HfZr₂Se₆ [R-3, #148], 2D sheet, 4 layers thick; r²SCAN+D3(BJ); electron effective mass: 0.42 electron masses
Hf₂ZrMoO₈ [Amm2, #38], neutral oxygen-site vacancy (site 2 of 6), 24-site supercell; PBE0@PBE; calculated gap between filled and empty levels: 2.848 eV; net spin moment of the cell: 4 μB; largest spin moment on one atom: 1.631 μB
Na₃BiO₄ [I-42m, #121], (100) surface, 5.2 Å slab; DFT-r2SCAN; surface energy: 0.7 J/m²
CuAl₃ [C2/m, #12], neutral copper-on-aluminum antisite (next to 9 Al and 3 Cu), copper-rich, 48 atoms/cell; DFT-r2SCAN; formation energy: -0.3 eV